When the band of the Si-O stretch of O bonded to Ru and Si (one mode per cell) at the reacting site before the step O-Ru(C5H5)* + HCOOH → O-Ru(O2CH)* + CpH (earlier: RuCp2 binds at O-H and loses Cp as CpH) on hydroxylated (101) face of α-cristobalite SiO2 with 4.9 OH nm⁻² present as single silanols (computational cell 1.6 nm² in area) is calculated with PBEsol (remark: such values missed their lab check in r2SCAN+rVV10), the vibrational frequency in the harmonic approximation is 991 1/cm.